Computed values

GaAs (gallium(III) arsenide), Zr$_{\mathrm{Ga}}$, charge 0, spin 1/2, about D2 symmetry, nucleus: Ga with 4 As at 2.44 to 2.45 Å, 8.04 Å from the atom with the most spin, mean of 4 alike
functional: HSE06
remark: the isotropic part lacks core polarization
gallium-69 hyperfine parameter along the principal axis of weakest coupling: 5.42 MHz
⁶⁹Ga A-tensor eigenvalue of intermediate magnitude: 5.48 MHz
largest-magnitude principal value of the ⁶⁹Ga hyperfine tensor: 6.14 MHz

GaN (gallium(III) nitride), In$_{\mathrm{Ga}}$-Mn$_{\mathrm{Ga}}$, charge +2, spin 1, about C1 symmetry, nucleus: Ga with 4 N at 1.92 to 2.05 Å, 3.19 Å from the atom with the most spin
functional: HSE06
remark: the isotropic part lacks core polarization
gallium-69 hyperfine parameter along the principal axis of weakest coupling: 23.9 MHz
⁶⁹Ga A-tensor eigenvalue of intermediate magnitude: 24.0 MHz
largest-magnitude principal value of the ⁶⁹Ga hyperfine tensor: 29.8 MHz

β-gallium(III) oxide, V$_{\mathrm{Ga}}$, charge +1, spin 1, on the Ga site with 4 O at a mean 1.84 Å, about C1 symmetry, nucleus: Ga with 6 O at 1.91 to 2.17 Å, 8.55 Å from the atom with the most spin
functional: HSE06
remark: a lower, rearranged state exists; the state is in doubt; the isotropic part lacks core polarization
gallium-69 hyperfine parameter along the principal axis of weakest coupling: -9.38 MHz
⁶⁹Ga A-tensor eigenvalue of intermediate magnitude: -11.3 MHz
largest-magnitude principal value of the ⁶⁹Ga hyperfine tensor: -11.4 MHz